Computed values

## TlSbTeO6 (P312, No. 149), (0001)-plane biaxial strain: +1%
GGA-PBEsol results
remark: without LO-TO splitting
ω_max(Γ): 634 cm-1

## ZrRh2Ga (I4/mmm)
HISS results
remark: without LO-TO splitting
ω_max(Γ): 234 cm-1

## BaSr2InO (P4/mmm)
SOGGA results
remark: without LO-TO splitting
ω_max(Γ): 211 cm-1

## ordered In0.25Ga0.75N (R3m, No. 160)
r²SCAN results
remark: without LO-TO splitting
ω_max(Γ): 729 cm-1

## ZrMo2B2 (I4/mmm, No. 139)
SevenNet-0 (machine-learned potential) results
remark: without LO-TO splitting
ω_max(Γ): 817 cm-1

## Ag2CuAl (P4mm, No. 99)
PET-MAD-S 1.6 (machine-learned potential) results
remark: doubtful: it relaxed to a cell whose proportions differ from the given one's by over 8%; without LO-TO splitting
ω_max(Γ): 265 cm-1

## LuAuTe2 (R-3m)
r²SCAN results
remark: without LO-TO splitting
ω_max(Γ): 204 cm-1

## Ba4N2HBr (R-3m, No. 166), (0001)-plane biaxial strain: -0.75%
r²SCAN results
remark: without LO-TO splitting
ω_max(Γ): 735 cm-1

## In2Al2NP3 (Amm2, No. 38), (001)-plane biaxial strain: -4.5%, cell clamped out of plane
r²SCAN results
remark: without LO-TO splitting
ω_max(Γ): 658 cm-1

## ordered Cs0.5K0.5NaSe (P4mm, No. 99)
PET-OMat-S (machine-learned potential) results
remark: without LO-TO splitting
ω_max(Γ): 190 cm-1

## Rb2AcYS4 (P2/m), on the lattice of Rb2AcYSe4
r²SCAN results
remark: without LO-TO splitting
ω_max(Γ): 243 cm-1

## CdGeAsSb (Cc, No. 9), (100)-plane biaxial strain: +1%
PET-OMat-S (machine-learned potential) results
remark: without LO-TO splitting
ω_max(Γ): 230 cm-1